crystal; space group; system; functional; remark; result
HfZrAl6; Cmcm; -; LAK; doubtful: it includes the strain energy of another functional's geometry; formation energy -0.47 eV/atom
monoclinic ordered SnS1.75Se0.25; Cm, no. 8; two-dimensional structure, 2 ML; PBE+D3(BJ); doubtful; conduction band minimum below the vacuum level 5.32 eV
Ba2ZrSnO6; P4/mmm; neutral O vacancy (next to 2 Zr), 30-atom cell, from the pure elements; PBEsol; doubtful: it includes the strain energy of another functional's geometry; ΔE_f 6.69 eV
ScAlO3; R3c; -; PBEsol; doubtful: it includes the strain energy of another functional's geometry; formation energy -3.42 eV/atom